DFT results

compound & space group & case & functional & remark & result \\
\hline
clean α-Al$_2$O$_3$(0001) surface & - & F atom (bonded to Al of the surface; 2.2 Å above the adsorbate-free surface's top heavy atom) of reacted WF6 (split into F4W (on Al and O) and 2 × F (on Al)), 0.73 nm⁻² coverage & HSE06 ΔSCF on r2SCAN+rVV10 geometries & its lab check passed, but had no case like this; other products may be lower & F 1s core-electron binding energy (CEBE) from the adsorbate-free substrate's vacuum level on a scale anchored to one measured line 688.85 eV \\
bare Cu(111) as against amorphous SiO$_2$ with 4.1 × 10¹⁴ OH/cm² & - & initial uptake of HfCl4 after the inhibitor acetic acid (100 Pa; a full layer wherever it stays), gas-phase precursor at a pressure of 10 Pa & transition-state theory on r2SCAN+rVV10 (no better than guessing on published processes) & this method missed its lab check on sticking probabilities; first steps on ideal surfaces, not a film's selectivity; one patch of a glass that a learned potential made; the slab has a lower form; this approach missed its lab check on selectivity; uptake on Cu(111) is rough; uptake on SiO2 may be too low & decadic logarithm of the uptake rate ratio r(Cu(111))/r(SiO$_2$) at 250 °C 2.9 \\
aqueous C10H8N2 & - & singlet; ligand, in any protonation state: 2,2′-bipyridine & ωB97M-V/SMD//B3LYP-D4 with no outer waters & - & HOMO energy -8.950 eV; E$_{LUMO}$ (possibly a diffuse state) 0.470 eV; implicit-solvent free energy of solvation -44.4 kJ mol⁻¹; total dipole μ$_{tot}$ 5.25 D \\
gaseous dicobalt octacarbonyl (Co2(CO)8) & - & O atom (bonded to C; O-C 1.14 Å; one of 6 alike), isolated molecule & r2SCAN on r2SCAN+rVV10 geometries & - & Bader charge on O in the ground state -1.12 e; Bader charge of O with the core hole (hole charge included) -0.66 e; initial-state O 1s CLS range over like atoms (max − min) 0.21 eV \\
tetragonal (P42/nmc) phase of Hf$_{0.5}$Zr$_{0.5}$O$_2$ doped with Gd on 6.25% of cation sites, with 1.56% of the O sites vacant for charge compensation & - & polar-phase (111) in-plane lattice, ε$_∥$ = -2%, this phase in its lowest-energy epitaxial orientation, single quasirandom Hf$_{15}$Zr$_{15}$Gd$_2$O$_{63}$ supercell & r2SCAN+rVV10 & the tetragonal cell is distorted, and is tetragonal only on average & Bader charge of Gd (average) 2.22 e; Bader charge of Hf (average) 2.72 e; Bader charge of Zr (average) 2.69 e; Bader charge of O (average) -1.36 e \\
gas-phase ion-pair formation e⁻ + BMe2F → BMeF⁺ + CH3⁻ + e⁻ & - & - & ωB97M-V//ωB97X-D3(BJ) & not checked against measurements & 0 K thermochemical limit for the reaction 11.31 eV \\
O_i in a-Ga-Zn-O (Ga:Zn = 1:2) & - & at a site where it rests at charge 0 as a peroxide ion, with O bonded to Zn at 1.97 Å, Zn at 2.04 Å, Zn at 2.20 Å, and O bonded to Zn at 2.01 Å, Ga at 2.20 Å, Zn at 2.50 Å, Fermi level at the conduction band minimum, against ½O2 & DD-PBE0 & a learned potential made the glass; not checked against measurements, and a related check on crystals missed; one site in one model & formation energy of the defect in the 0 charge state 0.38 eV \\
clean (010) face of orthorhombic NiSi (Pnma, shortest axis b) & - & surface Ni atom (bonded to 4 Si, and to C and Ga of the adsorbate; 0.5 Å above the adsorbate-free surface's top heavy atom) beside intact adsorbed GaMe3, 0.89 nm⁻² coverage & RPBE ΔSCF on r2SCAN+rVV10 geometries & its lab check passed, but had no case like this; the thin slab distorts; the surface is metastable, as it has a lower form; at best metastable, as a reacted form is lower & Ni 2p3/2 CLS relative to the substrate component -0.66 eV \\
gaseous ZrBr2 & - & name: zirconium dibromide & B2GP-PLYP-D3(BJ)//ωB97X-D3(BJ) & not checked against measurements & adiabatic IP 7.12 eV; EA (vertical) 1.39 eV \\
gas-phase dissociative ionization e⁻ + S(OMe)2 → S(OMe) + OCH3⁺ (rearranged) + 2 e⁻ & - & - & PBE0-D3(BJ)//ωB97X-D3(BJ) & not checked against measurements & 0 K thermochemical limit for the reaction 9.93 eV \\
acetic acid-assisted cleavage of the Si-Si bond in the Si model cluster Si(OH)$_3$-SiH$_3$ by HF in water & - & 1 M pre-complexed etchant, +3 explicit H2O, associative route & PBE0-D3(BJ)/SMD//B3LYP-D4 & this method missed its lab check; the change with temperature is unreliable & common logarithm of the transition-state theory (TST) rate per bond per second with 1 molar pre-associated etchant at 80 °C 1.0 \\
F–H bond scission in adsorbed HF on Mo(110) with a F precoverage of 10.7 × 10^14 cm⁻² & - & surface cell area 1.12 nm² & rev-vdW-DF2 & this method missed its lab check on clean surfaces' barriers; the layer rearranges into a higher form than its reference, and a lower one may exist; the layer has a lower arrangement that the search missed & reverse activation barrier from the separately adsorbed products 1.63 eV \\
Si0.5Ge0.5(100), with OH on each dimer's Si and H on its Ge, on alternate sides of the row & - & band of the Ge-H stretch of GeH bonded to three Si (one mode per cell), 1.2 nm² cell & DFT (PBEsol) & one random arrangement of the alloy & mean length of the bonds involved in the stretch 1.551 angstrom \\
splitting of BrCl(g) into atomic bromine and atomic chlorine & - & - & r2SCAN-D4//ωB97X-D3(BJ) & not checked against measurements & bond dissociation energy at 0 K 2.24 eV \\
amorphous phase of In-Ga-Zn-O with 4:1:1 cation stoichiometry & - & O atom (bonded to 3 In; 2.25 Å from the defect) at interstitial H (charge -1; as H on metal; nearest metals Zn at 1.6 Å, In at 1.8 Å, In at 3.0 Å, Ga at 3.2 Å and In at 3.2 Å) & HSE06 on r2SCAN geometries & such values missed their lab check; a learned potential made the glass; usually not the lowest form at this charge & ¹⁷O QCC (C_Q) 3.76 MHz \\
(101)-oriented α-cristobalite SiO$_2$ with a single-silanol surface concentration of 4.9 × 10¹⁴ cm⁻² & - & Mo atom (in Cl2HMoOS; bonded to O, 2 Cl and S, and to O of the surface) of the adsorbed product of the step O-MoOCl3* + H2S → O-MoOCl2(SH)* + HCl (earlier: MoOCl4 binds at O-H and loses Cl as HCl), 0.61 nm⁻² coverage & r2SCAN ΔSCF on r2SCAN+rVV10 geometries & its lab check passed, but had no case like this; its calibration, in a metal, may not carry over; the product may have lower forms; less sure, as electrons probably drifted into a level that the hole pulls down; functionals disagree widely; less sure for a transition metal in a compound & Mo 3d5/2 core-electron binding energy (CEBE) from the adsorbate-free substrate's vacuum level on a scale anchored to one measured line 238.97 eV \\
gaseous CrI2 & - & name: chromium diiodide & PBE0-D3(BJ)//ωB97X-D3(BJ) & not checked against measurements & first vertical ionization energy 8.77 eV; adiabatic ionisation potential (AIP) for forming the rearranged cation 8.83 eV; AEA 2.99 eV \\
amorphous gallium-zinc oxide (1:1 Ga:Zn) & - & O atom (neighbours Ga at 1.89 Å (which has 3 O), Zn at 1.99 Å (4 O), Zn at 1.99 Å (4 O), Zn at 2.11 Å (4 O); 3.16 Å from the defect) at an O vacancy holding one H (charge 0; as H on metal; the missing O was bonded to 2 Ga and 1 Zn; nearest metals Ga at 1.9 Å, Ga at 1.9 Å, Zn at 2.0 Å, Ga at 3.6 Å and Ga at 3.6 Å) & HSE06 on r2SCAN geometries & not checked against measurements; a learned potential made the glass; it may ionize in a larger cell; this form is never the stable one in HSE06 & ¹⁷O isotropic hyperfine coupling constant -82.1 MHz; principal value of A(¹⁷O) with the smallest magnitude -73.2 MHz; intermediate-magnitude ¹⁷O A-tensor principal component -73.6 MHz; principal ¹⁷O hyperfine coupling constant of largest magnitude -99.6 MHz \\
gas-phase reaction Ni(EtCp)2 → NiH(EtCp) + cyclo[C(CHCH3)CHCHCHCH] & - & - & PBE0-D3(BJ)//ωB97M-V & the same calculation in ωB97M-V missed its lab check on main-group barriers; the saddle lies below the separated products; a bond opens before this saddle, over an unknown barrier & activation enthalpy at 298 K (one step) 223.6 kJ mol⁻¹ \\
4H-SiC & P6$_3$mc & magnesium–vacancy defect pair (Mg$_{\mathrm{Si}}$–Va$_{\mathrm{Si}}$), 4H polytype, charge +1, spin 3/2, on the quasi-cubic site of Si and the quasi-cubic site of Si, about C1 symmetry, nucleus: Si with 4 C at 1.83 to 1.90 Å, 1.83 Å from the atom with the most spin & hybrid DFT (HSE06) & a state with opposed spins is lower; the ground state is unsure; the isotropic part lacks core polarization & isotropic HFCC of ²⁹Si 11.1 MHz; anisotropic part b of the silicon-29 hyperfine interaction (where A∥ = a + 2b) 0.23 MHz \\
gaseous Ru(NMe2)3 & - & name: tris(dimethylamido)ruthenium & ωB97X-D3(BJ) & - & energy of zero-point vibrations 6.705 eV \\
polar orthorhombic (Pca21) ZrO2 with Be on 3.12% of the cation sites and compensating vacancies on 1.56% of the O sites & - & (111) film at 0% biaxial strain, one quasi-random Zr31BeO63 cell, single domain, axis 1 the long one and 3 along the polarization as counted from fluorite & r2SCAN+rVV10 & not checked against measurements; functionals disagree widely & out-of-plane d$_{33}$,f of a substrate-clamped film -2.01 pm/V \\
amorphous TiO$_2$ with 4.1 OH/nm² & - & reaction Ru(C6H6)(chd) → Ru(C6H6)* + chd (Ru(C6H6)(chd) = (benzene)(1,3-cyclohexadiene)ruthenium), 1.46 nm² supercell & r2SCAN+rVV10 & not checked against measurements; its electronic state is in doubt; one patch of a glass that a learned potential made; other bonds change too & E(separated products) − E(separated reactants) 1.38 eV \\
disordered RuO2 layer on Ru(0001), with 3.8 OH per nm² (a model of ruthenium's native oxide) versus amorphous SiO2 with 4.1 OH per nm² & - & initial uptake of tricarbonyl(trimethylenemethane)ruthenium after the inhibitor (dimethylamino)trimethylsilane (100 Pa; a full layer wherever it stays), precursor at 10 Pa & transition-state theory on optB88-vdW//r2SCAN+rVV10 (no better than guessing on published processes) & r2SCAN+rVV10 missed its lab check on sticking probabilities; first steps on ideal surfaces, not a film's selectivity; one patch of a glass that a learned potential made; the limits are for a further step that takes 1 s or no time; the reference surface relaxed to a lower form; the slab has a lower form; this approach missed its lab check on selectivity; uptake on SiO2 is rough; uptake on oxidised Ru is rough & lower-bound estimate of the decadic logarithm of the uptake-rate ratio of oxidised Ru to SiO$_2$ at 150 °C 9.0; lower-bound estimate of the decadic logarithm of the uptake-rate ratio of oxidised Ru to SiO$_2$ at 250 °C 7.4; upper end of the estimated range of log10 of the oxidized Ru to SiO$_2$ uptake rate ratio at 150 °C 13.5; upper end of the estimated range of log10 of the oxidized Ru to SiO$_2$ uptake rate ratio at 250 °C 12.0 \\